Computed values

Crystal  Symmetry  Theory  Remark  Result
Zr₃TiC₂Ga₂  P3m1  r2SCAN meta-GGA  -  volume 16.2 Å^3/atom
BiCs₆SbSe₆  R3m  DFT (PBEsol)  -  C13 10.70 GPa; C33 33.31 GPa; C44 6.98 GPa; median optical transition energy 4.944 eV; Poisson's ratio ν_H in the Hill approximation 0.299; longitudinal sound velocity v_l (polycrystalline) 1.986 km/s
PdPt₂Fe₈Mn  Amm2  r²SCAN+rVV10  not the ground state  net magnetic moment μ 2.41 Bohr magnetons per atom
Fe₃Ta₂Hf  P4/mmm  PBEsol+SOC  -  net magnetic moment μ 0.32 Bohr magnetons per atom